Simulation summary

C6H8Cu2I2N2 (No. 2)
functional: r2SCAN+rVV10
2p-projected electron count per C site in the occupied bands: 2.6
centre of gravity of the occupied C 2p states with respect to the top of the valence band: -6.44 eV
5p-projected electron count per I site in the occupied bands: 5.5
centre of gravity of the occupied I 5p states with respect to the top of the valence band: -3.03 eV

Na2HP3O9 (No. 2)
functional: r2SCAN
1s-projected electron count per H site in the occupied bands: 0.4
centre of gravity of the occupied H 1s states with respect to the top of the valence band: -7.50 eV
3p-projected electron count per P site in the occupied bands: 1.2
centre of gravity of the occupied P 3p states with respect to the top of the valence band: -5.61 eV
2p-projected electron count per O site in the occupied bands: 5.0
centre of gravity of the occupied O 2p states with respect to the top of the valence band: -2.81 eV

EuAu2AlSi (P4/nmm)
functional: r2SCAN
5d-projected electron count per Eu site in the occupied bands: 1.9
centroid of the occupied Eu 5d PDOS (E_F = 0): -3.10 eV
4f-projected electron count per Eu site in the occupied bands: 6.8
centroid of the occupied Eu 4f PDOS (E_F = 0): -0.36 eV
5d-projected electron count per Au site in the occupied bands: 9.5
centroid of the occupied Au 5d PDOS (E_F = 0): -5.51 eV

Ti3MoZn2 (No. 123)
functional: r2SCAN
3d-projected electron count per Ti site in the occupied bands: 3.0
centroid of the occupied Ti 3d PDOS (E_F = 0): -1.42 eV
4d-projected electron count per Mo site in the occupied bands: 5.6
centroid of the occupied Mo 4d PDOS (E_F = 0): -1.78 eV
3d-projected electron count per Zn site in the occupied bands: 9.9
centroid of the occupied Zn 3d PDOS (E_F = 0): -7.19 eV

Sc4Ni3Al16 (No. 123)
functional: r2SCAN
3d-projected electron count per Sc site in the occupied bands: 2.1
centroid of the occupied Sc 3d PDOS (E_F = 0): -2.32 eV
3d-projected electron count per Ni site in the occupied bands: 8.9
centroid of the occupied Ni 3d PDOS (E_F = 0): -3.00 eV
3p-projected electron count per Al site in the occupied bands: 2.2
centroid of the occupied Al 3p PDOS (E_F = 0): -3.87 eV

C3H10Cl2N2O4 (No. 2)
functional: r2SCAN+rVV10
2p-projected electron count per C site in the occupied bands: 3.0
centre of gravity of the occupied C 2p states with respect to the top of the valence band: -4.57 eV
1s-projected electron count per H site in the occupied bands: 0.6
centre of gravity of the occupied H 1s states with respect to the top of the valence band: -5.23 eV
2p-projected electron count per O site in the occupied bands: 4.7
centre of gravity of the occupied O 2p states with respect to the top of the valence band: -2.62 eV

Ni2Pt6Ga (No. 12)
functional: r2SCAN
4p-projected electron count per Ga site in the occupied bands: 2.3
centroid of the occupied Ga 4p PDOS (E_F = 0): -4.80 eV

MoCr10C3 (Fm-3m)
functional: r2SCAN
4d-projected electron count per Mo site in the occupied bands: 5.2
centroid of the occupied Mo 4d PDOS (E_F = 0): -2.44 eV
3d-projected electron count per Cr site in the occupied bands: 5.0
centroid of the occupied Cr 3d PDOS (E_F = 0): -2.35 eV
2p-projected electron count per C site in the occupied bands: 3.5
centroid of the occupied C 2p PDOS (E_F = 0): -4.76 eV